DFT-LDA gives Ruddlesden-Popper Ba2ZrO4 (I4/mmm) (+1% uniaxial strain along [001]) a theoretical bandgap energy of 3.10 eV.
MACE-MPA-0 (machine-learned potential) gives RhCu (P3m1, #156) (pressure: 2 GPa) a cell volume per atom of 13.2 Å³ per atom.
PET-OMat-S (machine-learned potential) predicts that KNCO (R3m, #160) has a cell volume per atom of 21.0 Å³ per atom.
GGA-PBEsol gives Cs₂Na₂HgSb₂ (R3̄m, #166) (remark: doubtful) an average electronic part of the relative permittivity of 6.120 and a directionally averaged long-wavelength refractive index of 2.474.
non-SCC DFTB+LJ (tight binding) predicts that C₃₈H₂₂ (P2₁/c, #14) (pressure: 2 GPa) (remark: doubtful) has a hole effective mass m_h* harmonically averaged over directions of 7.879 m₀.
r²SCAN gives B5PAs3Sb (R3m) (+3% biaxial strain in the (10-10) plane, other dimensions held) a theoretical E_g^dir of 1.387 eV.
r²SCAN predicts that layered perovskite Ca₃Ti₂O₇ has a cell volume per atom of 12.0 Å³ per atom.
B3PW91 gives perovskite cadmium titanate (Pnma, #62) a median of the optical transition energies of 7.259 eV.
GGA-PBEsol gives Ta₅Al (Cmmm, #65) (uniaxial strain ∥ [010]: +2.25%) a cell volume per atom of 17.4 Å³ per atom.
r²SCAN predicts that TiMnIrPd (P42/mmc) has a transverse acoustic velocity v_T in polycrystalline form of 2.721 km s⁻¹ and a θ_D from the mean sound velocity of 370.2 K.
MACE-MPA-0 (machine-learned potential) gives Mo₄CuPt₂Ni (Amm2, #38) a cell volume per atom of 14.4 Å³ per atom.
GGA-PBEsol gives Hf3TiO8 (R-3m) a hole effective mass m_h* harmonically averaged over directions of 0.730 m₀.